First-principles data

Formula, System, Theory, Remark, Bond length Ni-H [Å], Shortest bond length Ni-Si [Å], Longest bond length Ni-Si [Å], Bond length Ni-Al (to the adsorbate) [Å]
"bare NiSi(010), in the setting Pnma, whose b is the shortest axis", "surface Ni atom (bonded to H and 4 Si, and to Al of the adsorbate; 0.1 Å above the adsorbate-free surface's top heavy atom) beside reacted AlHMe2 (split into CH4Al (on Ni and Si) and CH3 (on Si)), coverage 0.89 per nm²", r2SCAN+rVV10, "the thin slab distorts; the surface is metastable, as it has a lower form; other products may be lower", 1.53, 2.26, 2.38, 2.54